Compound	Space group	Case	lab value	Functional	Remark	Electron affinity [eV]
Ra2TeH2(101) surface	No. 139	t_film = 12.7 Å	-	DFT-HSE06	-	0.79
TbAgTe2	P-421m	(100) surface, 3.5 Å film	-	HISS	not the ground state	3.93
Rb2HOBr	P21/m	(010) surface, 8.8 Å film	-	r²SCAN+rVV10	-	1.08
Cs2Te3	Cmc21	(110) surface, 6.9 Å film	-	HSE06@PBE	-	2.56
In5PAs4(100) surface	No. 44	t_film = 8.5 Å	-	DFT-HSE06	-	3.82
ZnAlSbTe	R3m	(11-20) surface, 8.7 Å film	-	DFT-r2SCAN	-	3.72
SnSi3C2Ge2(110) surface	No. 42	t_film = 9.8 Å	-	DFT-HSE06	-	4.42
Cs2NaScH6(110) surface	No. 225	t_film = 12.5 Å	-	N12-SX	-	1.46
BiAlO3	-	(100) film, about 8 Å thick (on the ordered crystal's own axes), with Y for the outermost Bi	-	DFT-r2SCAN	-	2.98
CoCl3	-	ultrathin sheet	-	DFT-r2SCAN	-	5.38
TlBr	P63/mmc	(10-10) surface, 11.6 Å film	-	DFT-HSE06	-	2.19
h-BN	P63/mmc	sheet, 2 layers	BN (cubic, F-43m): electron affinity -0.3 eV	DFT (LDA)	-	1.82
SnZnS2	-	In on the Zn site (In(Zn)) in a sheet, 1 out of 8	-	HSE12	doubtful	4.31
LiBa2AgP2	P-6m2	(11-20) surface, 6.7 Å film	-	N12	-	1.99
LiLa2NbO6(010) surface	No. 14	t_film = 8.6 Å	-	HISS	-	1.48
MoSSe	-	ultrathin sheet	-	DFT (LDA)	doubtful	4.73